Calculated properties

Calculations on a substitutional Ta impurity at the Y site in BaY2S3 in P-3m1, #164 (1 in 8) with r2SCAN+SOC yield a density of states within about 0.4 eV of the Fermi energy of 0.373 states/eV per atom.

With OFR2, we obtain for a substitutional Sb impurity at the Te site (site 3 of 4) in Nb2MoSe2Te4 in P3m1, #156 (1 in 16) (remark: doubtful: the cells may differ in a second way, such as a distortion that only some of them made, so their differences needn't come from the stated change) a density of states within about 0.4 eV of the Fermi energy of 0.611 states/eV per atom.

Calculations on Au2AgIn2Sn in P-4m2, #115 with hybrid DFT (HSE06) (remark: doubtful) yield a density of states within about 0.4 eV of the Fermi energy of 0.355 states/eV per atom.

With WC, we obtain for Ni5Si in Pmmn, #59 a density of states within about 0.4 eV of the Fermi energy of 1.252 states/eV per atom, a spin polarization near EF of -7.42 % and a largest local magnetic moment (spin contribution) of 0.095 μB.